- Zr_Ti in a-TiN, mean over sites: RPBE on r²SCAN geometries (remark: not checked against measurements; a learned potential made the glass; sites were chosen for an easy hop of the host's atom) binding energy to a neighboring Ti vacancy (positive = attractive) 0.15 eV, vacancy-mediated migration barrier into an adjacent Ti vacancy 1.39 eV, difference in vacancy-mediated diffusion activation energy from Ti self-diffusion, taken as barrier difference less vacancy binding energy 0.07 eV
- Si_Ti in a-TiN, mean over sites: RPBE on r²SCAN geometries (remark: not checked against measurements; a learned potential made the glass; sites were chosen for an easy hop of the host's atom) binding energy to a neighboring Ti vacancy (positive = attractive) 0.38 eV, vacancy-mediated migration barrier into an adjacent Ti vacancy 0.87 eV, difference in vacancy-mediated diffusion activation energy from Ti self-diffusion, taken as barrier difference less vacancy binding energy -0.65 eV
- Rh_Ti in a-Ti$_{38}$B$_{25}$N$_{37}$, mean over sites: RPBE on r²SCAN geometries (remark: not checked against measurements; a learned potential made the glass; some hops differ from the host atom's; sites were chosen for an easy hop of the host's atom) binding energy to a neighboring Ti vacancy (positive = attractive) -0.32 eV, difference in vacancy-mediated diffusion activation energy from Ti self-diffusion, taken as barrier difference less vacancy binding energy 0.54 eV
- Li on Ti's site in amorphous Ti42C17N41, mean over sites: RPBE on r²SCAN geometries (remark: not checked against measurements; a learned potential made the glass; only 2 sites gave a value; sites were chosen for an easy hop of the host's atom) binding energy to a neighboring Ti vacancy (positive = attractive) -0.05 eV, vacancy-mediated migration barrier into an adjacent Ti vacancy 0.37 eV, difference in vacancy-mediated diffusion activation energy from Ti self-diffusion, taken as barrier difference less vacancy binding energy -0.98 eV